Calculated properties

| Crystal | System | Functional | Remark | O K-edge XANES onset energy at σ = 0.25 Mb [eV] | O K-edge absorption centroid position in the 528–548 eV window [eV] | Location of the 1st of 4 maxima in the O K-edge absorption cross-section [eV] | Absorption peak position E_peak at the O K edge (peak 2 of 4) [eV] | O K-edge XAS peak energy E_peak (3rd of 4) [eV] | 4th peak energy in O K-XANES (of 4 peaks) [eV] |
|---|---|---|---|---|---|---|---|---|---|
| InGaZnO4 (amorphous, low density, 5.24 g/cm³) | O atom (neighbours Ga at 1.87 Å (which has 4 O), Zn at 1.90 Å (4 O), Zn at 1.91 Å (4 O)), quenched structure 4, no defects, broadening of 1 eV, energy axis shifted so the ZnO peak matches experiment | LAK with a full core hole on r2SCAN geometries | such values missed their lab check; a learned potential made the glass | 531.98 | 538.56 | 534.8 | 536.6 | 541.3 | 547.1 |